| Crystal | Case | Functional | Remark | Result |
|---|---|---|---|---|
| clean Cu(111) | reaction C4H7O2* + H2O → nPrCOOH + OH* at a full inhibitor layer of butanoic acid (bound by nPrCOOH → C4H7O2* + ½ H2; 6.1 per nm²), simulation cell cross-section 1.48 nm² | optB88-vdW//r²SCAN+rVV10 | r2SCAN+rVV10 missed its lab check on layers' densities and losses; a higher saddle may lie on the way; a lower path may exist | TS energy relative to separated reactants 0.49 eV |
| bare Ru(0001) | reaction [C3H4F3S]* + Ru(tmm)(CO)3 → [C3H4F3S]Ru(tmm)(CO)2* + CO (Ru(tmm)(CO)3 = tricarbonyl(trimethylenemethane)ruthenium) at a full inhibitor layer of CF3C2H4SH (bound by CF3C2H4SH → C3H4SF3* + ½ H2; 5.7 per nm²), 1.57 nm² cell | rev-vdW-DF2//r²SCAN+rVV10 | not checked against measurements; from a constrained structure, not a true saddle; its electronic state is in doubt | TS energy relative to separated reactants 9.85 eV; activation barrier from the adsorbed state 10.09 eV |
| clean W(110) | reaction [C2H5O]* + Mo(cht)(CO)3 → [C2H5O]Mo(cht)(CO)2* + CO (Mo(cht)(CO)3 = tricarbonyl(cycloheptatriene)molybdenum) at a full inhibitor layer of ethanol (bound by EtOH → C2H5O* + ½ H2; 6.7 per nm²), less one molecule per cell,, simulation cell cross-section 1.48 nm² | rev-vdW-DF2//r²SCAN+rVV10 | not checked against measurements; from a constrained structure, not a true saddle; other bonds change too; the reference layer relaxed to a lower form; the top is only an upper limit; the top may be a constrained point on the way into the layer | TS energy relative to separated reactants 1.60 eV |
| pristine TiN(100) | reaction Mo(CO)6 → Mo(CO)5* + CO* at a full inhibitor layer of 1,2,4-triazole (bound by triazole → C2H2N3* + ½ H2; 5.6 per nm²), simulation cell cross-section 1.78 nm² | optB88-vdW//r²SCAN+rVV10 | not checked against measurements; from a constrained structure, not a true saddle; its electronic state is in doubt | TS energy relative to separated reactants 3.79 eV; activation barrier from the adsorbed state 4.53 eV; transition-state energy difference between the inhibited and uninhibited surfaces (inhibited − uninhibited, each at its best site) 4.61 eV |
| amorphous SiO2 film surface with an areal OH density of 4.1/nm² | reaction O-H* + MoCl5 → O-MoCl4* + HCl at a full inhibitor layer of (dimethylamino)dimethyl(octyl)silane (bound by SiMe2(nOct)(NMe2) + H* → SiC10H23* + C2H7N; 2.8 per nm²), simulation cell cross-section 1.45 nm² | optB88-vdW//r²SCAN+rVV10 | not checked against measurements; a higher saddle may lie on the way; an unconfirmed saddle; one patch of a glass that a learned potential made; the slab has a lower form | TS energy relative to separated reactants 2.46 eV; activation barrier from the adsorbed state 3.60 eV; transition-state energy difference between the inhibited and uninhibited surfaces (inhibited − uninhibited, each at its best site) 3.08 eV |
| clean a-HfO2 surface | reaction [C6H5N]H* + Hf(NMe2)4 → [C6H5N]Hf(NMe2)3* + HNMe2 (Hf(NMe2)4 = tetrakis(dimethylamido)hafnium) at a full inhibitor layer of aniline (bound by aniline → C6H6N* + H*; 1.7 per nm²), less one molecule per cell,, simulation cell cross-section 1.19 nm² | optB88-vdW//r²SCAN+rVV10 | not checked against measurements; one patch of a glass that a learned potential made; the reference layer relaxed to a lower form | TS energy relative to separated reactants -1.78 eV; activation barrier from the adsorbed state 1.21 eV; reaction energy before product desorption, relative to the separated reactants -2.66 eV; reaction energy between isolated reactants and isolated products -1.91 eV |